{"formula": "Y2WN4", "sg": "No. 70", "xc": "r²SCAN", "calculated VBM–CBM gap [eV]": 1.6}
{"formula": "InSbS3", "sg": "No. 31", "xc": "PET-OMAD-S+D3(BJ) (machine-learned potential)", "E_f [eV per atom]": -0.5}
{"formula": "Y3AuZn2", "sg": "P-3m1", "xc": "r²SCAN", "DOS within ~0.4 eV of E_F [states/eV per atom]": 0.658, "G_Hill [GPa]": 34.86, "VRH Young's modulus [GPa]": 90.49, "C11 [GPa]": 125.1, "C12 [GPa]": 52.85, "C13 [GPa]": 46.80}
{"formula": "Mn3Co", "sg": "No. 221", "xc": "HSE", "remark": "doubtful", "calculated VBM–CBM gap [eV]": 0.0}
{"formula": "KGa2F7", "sg": "No. 65", "case": "on the lattice of KSc2F7", "xc": "HSE", "calculated VBM–CBM gap [eV]": 5.2}
{"formula": "K2CdSnO4", "sg": "No. 82", "xc": "QSGW", "calculated VBM–CBM gap [eV]": 4.9}
{"formula": "corundum V2O3", "sg": "No. 167", "case": "-3% biaxial strain in the (10-10) plane", "xc": "MACE-MPA-0 (machine-learned potential)", "remark": "without LO-TO splitting", "highest Γ-point phonon frequency [cm-1]": 677}
{"formula": "VAlO3", "sg": "No. 148", "xc": "PBEsol+SOC", "magnetic moment [μB/atom]": 0.4}
{"formula": "HfNi2B2", "sg": "No. 139", "xc": "PBEsol+SOC", "DOS within ~0.2 eV of E_F [states/eV per atom]": 0.537}
{"formula": "Rb2BiOF5", "sg": "No. 107", "xc": "GGA-PBEsol", "V/N [Å3/atom]": 20}
{"formula": "Bi4Se3STe2", "sg": "Pm", "xc": "HSE06+D3(BJ)", "calculated VBM–CBM gap [eV]": 1.2}
{"formula": "AgCd2AlSe4", "sg": "No. 121", "xc": "PET-MAD-S 1.6 (machine-learned potential)", "C44 [GPa]": 23.16, "Hill-averaged Poisson ratio": 0.355, "longitudinal sound velocity v_l (polycrystalline) [km s⁻¹]": 3.728, "v_t (polycrystal) [km s⁻¹]": 1.769, "elastic Debye temperature θ_D [K]": 198.4}
{"formula": "TaMn4Os", "sg": "No. 216", "xc": "GGA-PBEsol", "DOS within ~0.2 eV of E_F [states/eV per atom]": 0.947, "G_Hill [GPa]": 149.7, "VRH Young's modulus [GPa]": 388.4, "C11 [GPa]": 502.7, "C12 [GPa]": 226.7, "C44 [GPa]": 158.2}
{"formula": "NbRh2Zn", "sg": "No. 123", "xc": "PET-MAD-S 1.6 (machine-learned potential)", "E_f [eV per atom]": -0.5}
{"formula": "Ti2TaRh", "sg": "No. 123", "xc": "MS1", "DOS within ~0.2 eV of E_F [states/eV per atom]": 0.925, "mean carrier speed at the Fermi energy [10⁵ m/s]": 3.437}
{"formula": "Pt4AgTi4Cu", "sg": "No. 25", "xc": "HSE", "DOS within ~0.4 eV of E_F [states/eV per atom]": 0.645}